Computed values

According to rev-vdW-DF2, h-BN [P63/mmc, No. 194] (-1.5% uniaxial strain along [0001]) has a lowest Γ-point phonon frequency excluding acoustic modes (imaginary reported as negative) of 38.89 cm-1.

According to LDA+U, NaCrO2 [C2/m, No. 12] has a net magnetic moment μ of 0.0 μB per atom.